Simulation summary

double perovskite NiMnBi₂O₆ (P2₁/c, No. 14), substitutional antimony on the bismuth site, 1 in 8 by BEEF-vdW (remark: doubtful: it includes the strain energy of another functional's geometry) => ΔE_sub 0.43 eV
PtSc₆Te₂ (P6̄2m, No. 189) by PET-MAD-S 1.6 (machine-learned potential) => minimum optical phonon frequency ω_min at the Γ point (imaginary modes negative) 62.34 1/cm
Al₂ZnTa (P4/mmm, No. 123) by HSE06 => density of states within about 0.4 eV of the Fermi energy 0.325 states/eV per atom
ZnCoRh₂Sc₄ (R3̄m, No. 166), substitutional copper on the rhodium site, 1 in 8 by HSE12s => density of states within about 0.4 eV of the Fermi energy 0.419 states/eV per atom
mercuric sulfide (P4₂/mnm, No. 136), neutral mercury vacancy, 32-atom cell, Hg-rich by PET-MAD-S 1.6+D3(BJ) (machine-learned potential) => energy of formation 2.18 eV
GaSBr (Pmn2₁, No. 31), sheet, 3 layers by r²SCAN+D3(BJ) => electron affinity χ 4.17 eV
Hf3Pd4Bi2Sb2 (Fmm2), Sc substituting for Hf (site 2 of 2), 1 in 9 by PBEsol => ΔE_sub -0.61 eV
LaSrTeSe(112̄0) surface (R3m, No. 160), 4.4 Å film by r²SCAN+rVV10 => WF 2.39 eV